## Rb₃KAg₂P₂ [Pm]
r2SCAN+rVV10 results
density of states effective mass for electrons: 0.48 mₑ
effective density of states for electrons at T = 300 K: 8.5e+18 cm^-3
energy of the next conduction band above the lowest one: 0.34 eV
effective mass of holes: 3.9 mₑ
effective hole mass for density of states calculations: 4.3 mₑ
valence-band effective DOS at 300 K: 2.3e+20 cm^-3

## NiSb₂F₈·6H₂O [P2₁/c]
r2SCAN+U+rVV10 results
2p orbital population per O atom (occupied states): 5.0
centroid of the occupied O 2p PDOS (E_VBM = 0): -4.01 eV
1s orbital population per H atom (occupied states): 0.3
centroid of the occupied H 1s PDOS (E_VBM = 0): -6.86 eV
2p orbital population per F atom (occupied states): 5.6
centroid of the occupied F 2p PDOS (E_VBM = 0): -3.10 eV

## Hf₆Rh₅Ir [Immm]
DFT-r2SCAN results
theoretical Eg: 0.00 eV

## MnIr3 [Pmmm]
DFT-r2SCAN results
theoretical fundamental gap including spin–orbit effects: 0.00 eV